Computed values

ordered LaZn<sub>0.5</sub>Cd<sub>1.5</sub> (P-6m2); LDA+SOC; D(E) averaged from about 0.4 eV below to about 0.4 eV above E<sub>F</sub>: 0.826 states/eV per atom
Ca<sub>3</sub>Cu<sub>2</sub>O<sub>5</sub> (Immm); AM05; D(E) averaged from about 0.4 eV below to about 0.4 eV above E<sub>F</sub>: 0.192 states/eV per atom
Hf<sub>4</sub>SnPbAs<sub>6</sub> (I-42m), using the Hf<sub>4</sub>PbGeAs<sub>6</sub> cell parameters; rev-vdW-DF2; D(E) averaged from about 0.4 eV below to about 0.4 eV above E<sub>F</sub>: 0.394 states/eV per atom
Sn<sub>2</sub>WMoTe<sub>8</sub> (P3m1); v2-sregTM; D(E) averaged from about 0.4 eV below to about 0.4 eV above E<sub>F</sub>: 0.372 states/eV per atom